First-principles data

We ran r2SCAN+rVV10 with HSE06 band edges on P3121 AlAsO4(0001) on Pnma LaBO3(100) and found that its valence offset (film less substrate) is -1.19 eV and its conduction offset (film less substrate) is -1.69 eV.
We ran r2SCAN+rVV10 on a film of AlGaAs2 (112) [zincblende (110)] on CuGaSe2 (110), coincidence cell 2 and found that its work of separation is 1.44 J/m², its shortest distance across is 2.33 Å and its interface dipole is -0.0583 eV.